{"formula": "Cl-covered Ge(110)", "case": "neutral Te atom on Ge's site, 1.36 nm² cell", "xc": "HSE06-D3(BJ)//r2SCAN+rVV10", "remark": "r2SCAN+rVV10 missed its lab check; includes the strain of a crowded layer; its electronic state is in doubt", "ΔE_seg (6th layer → top layer, Cl from the top-layer site lost as ½ Cl2(g)), negative when favorable [eV]": -0.51}